First-principles data

| Crystal | Symmetry | Theory | Result |
|---|---|---|---|
| triclinic C26H36N4O8Zn | P-1 | r2SCAN+rVV10 | average volume of nitrogen atoms by Bader partitioning 12.6 Å3; average volume of hydrogen atoms by Bader partitioning 5.3 Å3; average volume of zinc atoms by Bader partitioning 9.0 Å3; average volume of carbon atoms by Bader partitioning 9.3 Å3; average volume of oxygen atoms by Bader partitioning 17.3 Å3 |
| tetragonal Hf2Ba3Se7 | I4/mmm | r2SCAN+rVV10 | stiffness coefficient c11 121 GPa; stiffness coefficient c12 27.4 GPa; stiffness coefficient c13 31.4 GPa; stiffness coefficient c33 106 GPa; stiffness coefficient c44 20.7 GPa; stiffness coefficient c66 26.7 GPa |
| rhombohedral Ag2Pt7Ba3 | R-3m | r²SCAN | partial DOS of Ba 5d states at EF per eV and Ba atom 0.16; partial DOS of Pt 5d states at EF per eV and Pt atom 0.44; partial DOS of Ag 4d states at EF per eV and Ag atom 0.052 |
| rhombohedral Sn2AgKI6 | R3 | r2SCAN+rVV10 | average volume per atom 40.0 Å^3/atom |
| Ba2AuN | R-3m | r2SCAN+rVV10 | average volume per atom 27.5 Å^3/atom |
| MnSbSe2Cl | C2/m | r2SCAN+rVV10 | electron effective mass m* 0.39 m₀ |
| HfCoSn | F-43m | r²SCAN | magnitude of the spin contribution to the cobalt magnetic moment in the presence of SOC 1.00 μ_B |
| rhombohedral ordered Mg0.5Cd0.5I2 | R-3m | r2SCAN+rVV10 | electron DOS effective mass 2.0 m₀; effective density of states in the conduction band at room temperature 7e+19 per cm³; ΔE to next CB 1.17 eV; effective hole mass 2.1 m₀; valence-band density-of-states effective mass 6.7 m₀; effective valence band density of states (300 K) 4.3e+20 per cm³ |
| tetragonal Cu2Te2O5Cl2 | P-4 | r2SCAN+U | enthalpy of formation -1.01 eV/atom |
| Ca2Cu3ZnGa4 | P-4m2 | r²SCAN | imaginary part of the interband dielectric function at 3 eV 4.8; imaginary part of the interband dielectric function at 5 eV 6.0 |
| rhombohedral RhY7Br12 | R-3 | r2SCAN+rVV10 | K/μ 1.48; longitudinal acoustic velocity 2.86 km s⁻¹; transverse acoustic velocity 1.70 km s⁻¹; mean acoustic wave velocity 1.88 km s⁻¹; TD 179 K; κL,min 0.35 W m-1 K-1 |
| ScTiBe2Si2 | P-3m1 | r²SCAN | abs(CQ) for Ti 10.6 MHz; maximum titanium nuclear quadrupole resonance (NQR) frequency 2.27 MHz; principal EFG component Vzz at the Be site 0.13 ×10²¹ V/m²; ηQ(Be) 0.00; abs(CQ) for Be 0.162 MHz; maximum beryllium nuclear quadrupole resonance (NQR) frequency 0.081 MHz |
| Sc2IrGa2 | P4/mbm | r²SCAN | per-atom electron population of the occupied Ga(4p) states 2.5; occupied Ga 4p band centre relative to EF -2.51 eV |
| VNiB2 | Pnma | r²SCAN | average interband contribution to Im(ε) in the 800–2500 nm range 48 |
| monoclinic C2H6O | Pc | r2SCAN+rVV10 | K/μ 2.03; longitudinal acoustic velocity 4.00 km s⁻¹; transverse acoustic velocity 2.18 km s⁻¹; mean acoustic wave velocity 2.43 km s⁻¹; TD 368 K; κL,min 1.2 W m-1 K-1 |
| hexagonal Ta9Ir2S6 | P-62m | r²SCAN | ⟨q_Bader⟩(Ir) -2.16 e; ⟨q_Bader⟩(Ta) 1.28 e; ⟨q_Bader⟩(S) -1.20 e |
| Cu2HfGa | Fm-3m | r²SCAN | bulk modulus B0 149 GPa |
| hexagonal Hg3Au2Sc3 | P-62m | r²SCAN | partial DOS of Sc 3d states at EF per eV and Sc atom 1.15; partial DOS of Au 5d states at EF per eV and Au atom 0.069; partial DOS of Hg 5d states at EF per eV and Hg atom 0.025 |
| monoclinic Au4Mg3Ca2 | P2_1/c | r²SCAN | ⟨q_Bader⟩(Ca) 1.41 e; ⟨q_Bader⟩(Mg) 1.55 e; ⟨q_Bader⟩(Au) -1.87 e |
| NiAu3As8 | R-3 | r²SCAN | partial DOS of Ni 3d states at EF per eV and Ni atom 0.64; partial DOS of Au 5d states at EF per eV and Au atom 0.21; partial DOS of As 4s states at EF per eV and As atom 0.065; partial DOS of As 4p states at EF per eV and As atom 0.38 |
| monoclinic C2H10MoN2O10S2 | C2/c | r2SCAN+U+rVV10 | E(VB) − E(VB−1) 0.00 eV |
| tetragonal GaAgGeTe4 | I-4 | r2SCAN+rVV10 | ⟨q_Bader⟩(Ag) 0.11 e; ⟨q_Bader⟩(Ga) 0.67 e; ⟨q_Bader⟩(Ge) 0.41 e; ⟨q_Bader⟩(Te) -0.30 e |
| orthorhombic BiLa4Te3 | Cmmm | r2SCAN+rVV10 | absorption cross section per unit volume of a small sphere in water from 400 to 700 nm 13 μm²/μm³; absorption cross section per unit volume of a small sphere in water from 700 to 1350 nm 20 μm²/μm³ |
| Y4AsPTe2 | P2/m | r2SCAN+rVV10 | real relative permittivity (n² − k²) at 633 nm 5.6; imaginary dielectric function ε2(633 nm) 4.7 |
| monoclinic Sn2In8Pd | C2/m | r²SCAN | average volume per atom 25.9 Å^3/atom |
| cubic Cu3Li4RbF12 | Im-3 | r²SCAN | absorption cross section per unit volume of a small sphere in water from 400 to 700 nm 1.9 μm²/μm³; absorption cross section per unit volume of a small sphere in water from 700 to 1350 nm 0.39 μm²/μm³ |
| triclinic Nb3VP6O24 | P1 | HSE | calculated minimum direct energy gap 2.70 eV |
| CoPt3 | Pmmm | r²SCAN | real relative permittivity (n² − k²) at 633 nm -16; imaginary dielectric function ε2(633 nm) 28 |
| monoclinic V2Co2O7 | C2/m | r2SCAN+U | enthalpy of formation -1.98 eV/atom |
| rhombohedral Sr3PbC4O12 | R32 | r²SCAN | E(VB) − E(VB−1) 0.25 eV |
| rhombohedral InScSe2 | R-3m | r2SCAN+rVV10 | K/μ 1.68; longitudinal acoustic velocity 4.03 km s⁻¹; transverse acoustic velocity 2.32 km s⁻¹; mean acoustic wave velocity 2.58 km s⁻¹; TD 263 K; κL,min 0.56 W m-1 K-1 |
| SrCo2Cl6 | C2/c | r2SCAN+U+rVV10 | nearest-neighbour Co–Cl distance 2.23 Å; nearest-neighbour Sr–Cl distance 2.88 Å |